Computed values

r2SCAN+rVV10 predicts that amorphous B73H27 at 1.311 g/cm³ (remark: a learned potential made the glass) has a Young modulus of 62.916 GPa, an average coordination number of 5.955, a mean nearest-neighbour bond distance of 1.793 Å, an E_form of 0.122 eV per atom and a pressure of -1.564 GPa.